First-principles data

compound & space group & system & theory & result \\
\hline
hexagonal ThCuTl intermetallic & P63mc & - & linear response in PBEsol & electron-phonon coupling λ 0.30 \\
triclinic Y6PdBr10 (yttrium palladium bromide) & P-1 & - & an independent-particle absorption spectrum (r2SCAN+rVV10, shifted to HSE06's gap) & birefringence at 589 nm 0.213; refractive index at 589 nm 2.08; calculated height of the onset of absorption above the band gap 0.15 eV \\
rhombohedral CoNi2Be2Si2 (cobalt nickel beryllium silicide) & R-3m & - & phonons alone in r2SCAN, at 300 K & mean free path of electrons at 300 K in r2SCAN 33.6 nm \\
Hg2CdBr6 & C222 & - & HSE & calculated band gap 2.77 eV \\
orthorhombic CaHTeI & Pmn21 & - & r2SCAN+rVV10 & calculated band gap 3.10 eV \\
trigonal Ag2TeI6 & P-31m & - & r2SCAN+D4 & distance from the holes' edge to the other spin's 0.00 eV \\
KCuAl2Se4 & Ama2 & - & r2SCAN+rVV10 & volume 25.7 Å³ per atom \\
hexagonal Sr2In intermetallic & P63/mmc & - & r²SCAN & least plasma energy over polarisations 1.79 eV; share of sunlight that a flat surface absorbs 47 %; plasmonic quality −ε1/ε2 at 300 nm 0.21; reflectance at 300 nm 37 %; transmittance of daylight through a film 10 nm thick 41 %; contrast of the reflectance between polarisations at 300 nm 4 points \\
BaGa4O7 & C2/c & gap: G0W0 & the Bethe-Salpeter equation (on r2SCAN's bands) & binding energy of the lowest singlet exciton by the Bethe-Salpeter equation 0.544 eV; height of the first bright exciton above the lowest singlet 0.000 meV; separation of the lowest singlet from the first that isn't dark 0.000 meV \\
monoclinic FeMo2S4 (iron molybdenum sulfide) & C2/c & - & r²SCAN & hole mass in the heaviest direction 3.07 mₑ; holes' distance to the next band at their edge 0.17 eV; electrons' least distance to the next band, among the states near their edge 0.00 eV; holes' least distance to the next band, among the states near their edge 0.05 eV; distance from the electrons' edge to the other spin's 0.00 eV; distance from the holes' edge to the other spin's 0.00 eV \\
trigonal HfTiGaC (hafnium titanium gallium carbide) & P-3m1 & - & PBEsol with the coupling to phonons & Sommerfeld coefficient γ 3.52 mJ/(mol K²) \\
LiIrSe2 & P-3m1 & - & r²SCAN & formation energy -0.76 eV per atom \\
rhombohedral BaCa3Zr4O12 (barium calcium zirconium oxide) & R3 & - & G₀W₀@r2SCAN & least direct gap by G0W0 from r2SCAN 6.27 eV; excess of the least direct gap over the band gap by G0W0 from r2SCAN 0.00 eV \\
hexagonal CaCu2Zn3 intermetallic & P6/mmm & - & r²SCAN & density 6.25 g/cm³; cohesive energy 2.62 eV/atom; states at Fermi level 0.39 per eV per atom \\
H2SO4 & C2/c & - & r2SCAN+D4 & net magnetic moment 0.00 μB per atom \\
orthorhombic KNaTeS2 & Cmc21 & - & HSE & calculated band gap 1.44 eV \\
LiCeNSe & P4/nmm & - & r2SCAN+D4 & density 5.67 g/cm³ \\
triclinic HgC2N3 & P-1 & - & optB86b-vdW & formation energy 0.41 eV per atom \\
AgAlSnS4 & I-4 & - & r2SCAN+rVV10 & density 3.88 g/cm³; energy above competing phases 42 meV/atom; cohesive energy 3.94 eV/atom \\
rhombohedral Bi2CdSnO6 (bismuth cadmium tin oxide) & R3 & - & r²SCAN & net magnetic moment 0.00 μB per atom \\
Ni2BeZn & P4/mmm & - & GGA-PBEsol & resistivity at 300 K 4.2 μΩ cm \\
LiBiCl4 & P-1 & - & r2SCAN+rVV10 & static dielectric constant 15.2 \\
monoclinic PdCu4Al2 intermetallic & C2/m & - & r²SCAN & width of the hyperbolic range of photon energy 0.00 eV; chroma C* 25; lightness L* 82; redness a* 16; yellowness b* 19; least plasma energy over polarisations 6.08 eV \\
CuZn3 & Pnma & - & r²SCAN & volume 13.2 Å³ per atom \\